monoclinic Li3Mo5N8 (space group P2/m, No. 10), no spin by r²SCAN -> density ρ 6.74 g/cc, cohesive energy Ec 5.18 eV/atom, DOS at the Fermi level 0.193 per eV per atom
monoclinic Sr2Ru3O10 (space group C2/m, No. 12), no spin by GGA-PBE -> density ρ 5.35 g/cc, cohesive energy Ec 5.14 eV/atom, DOS at the Fermi level 0.33 per eV per atom
orthorhombic Ba2TiO4 (barium orthotitanate) (space group Fmm2, No. 42) by r²SCAN -> density ρ 5.96 g/cc, energy relative to competing phases 15 meV per atom, cohesive energy Ec 6.15 eV/atom [observed: Ba2TiO4 (P21/c): density 5.3 g/cm³ (pycnometric)]
monoclinic Cs3ScBr4Cl2 (space group C2/c, No. 15) by GGA-PBE -> density ρ 2.95 g/cc, energy relative to competing phases 13 meV per atom, cohesive energy Ec 3.39 eV/atom